Formula  System  Functional  Remark  Result
adsorbed SiBr₃CH₃ on Si-terminated Mo₅Si₃(110)  -  rev-vdW-DF2  an adsorbed state has a lower form, perhaps behind a barrier  zero-point energy change on adsorption (ΔZPE) 0.02 eV; q_Bader(ads) -0.04 e; work function change upon adsorption at one adsorbate per 1.01 nm² -0.75 eV; upper end of the adsorbate's harmonic vibrational spectrum 3041 cm-1
adsorbed cyclo-CH₂CH₂CH₂CH₂CH₂CH₂CH₂CH₂ on the (111) surface of platinum  -  rev-vdW-DF2  -  zero-point energy change on adsorption (ΔZPE) -0.08 eV; q_Bader(ads) 0.11 e; work function change upon adsorption at one adsorbate per 1.29 nm² -0.69 eV; upper end of the adsorbate's harmonic vibrational spectrum 2974 cm-1
Hdmap adsorbed on Al/Cu-terminated η2-CuAl(001) (axes b < c < a)  Hdmap: 1-dimethylamino-2-propanol  rev-vdW-DF2  -  zero-point energy change on adsorption (ΔZPE) 0.04 eV; q_Bader(ads) -0.27 e; work function change upon adsorption at one adsorbate per 1.23 nm² -1.32 eV; upper end of the adsorbate's harmonic vibrational spectrum 3047 cm-1
SiCl₂F₂ adsorbed on silicon-terminated ZrSi₂(021) (lattice axes c < a < b)  -  rev-vdW-DF2  -  zero-point energy change on adsorption (ΔZPE) 0.02 eV; q_Bader(ads) -0.05 e; work function change upon adsorption at one adsorbate per 0.92 nm² 0.08 eV; upper end of the adsorbate's harmonic vibrational spectrum 946 cm-1
Ru(acac)3/RuAl(110) (Al/Ru-terminated)  acac: acetylacetonate  rev-vdW-DF2  -  zero-point energy change on adsorption (ΔZPE) -0.08 eV; q_Bader(ads) -2.10 e; work function change upon adsorption at one adsorbate per 1.77 nm² -1.29 eV; upper end of the adsorbate's harmonic vibrational spectrum 3105 cm-1
CO on Rh(100)  -  rev-vdW-DF2  -  zero-point energy change on adsorption (ΔZPE) 0.06 eV; q_Bader(ads) -0.25 e; work function change upon adsorption at one adsorbate per 1.16 nm² 0.26 eV; upper end of the adsorbate's harmonic vibrational spectrum 1829 cm-1
Al(CH3)Cl2 adsorbed on Al/Cu-terminated θ-CuAl2(101)  -  rev-vdW-DF2  -  zero-point energy change on adsorption (ΔZPE) 0.01 eV; q_Bader(ads) -0.31 e; work function change upon adsorption at one adsorbate per 1.41 nm² 0.01 eV; upper end of the adsorbate's harmonic vibrational spectrum 3012 cm-1